| compound | space group | functional | remark | energy of mixing from Mg2BiSbN4 and Zn2BiSbN4 in the I-4m2 structure [meV/atom] |
|---|---|---|---|---|
| BiMgN4SbZn | I-4m2, no. 119 | PBEsol | doubtful: the cell and its end members may not have kept one structure | -3.251 |